{"compound": "Sr₂PbSb₂", "space_group": "Cmc2₁, No. 36", "method": "v2-sregTM", "remark": "doubtful", "electron band mass [m0]": 0.42}
{"compound": "CaZnAsI", "space_group": "R3̄m, No. 166", "system": "applied [11̄00]–[0001] shear of +5.4%", "method": "r2SCAN+D4", "electron band mass [m0]": 0.15}
{"compound": "fcc argon", "space_group": "Fm3̄m, No. 225", "system": "pressure: 6 GPa", "method": "vdW-DF3-opt2", "electron band mass [m0]": 0.45, "experiment": "Ar (solid, Fm-3m) at ambient pressure: electron mass 0.5 m_e (from Wannier series of Xe impurity, impurity exciton spectra)"}
{"compound": "IrBiS", "space_group": "P213", "system": "-1.2% uniaxial strain along [001]", "method": "r2SCAN+D3(BJ)+SOC", "electron band mass [m0]": 0.38}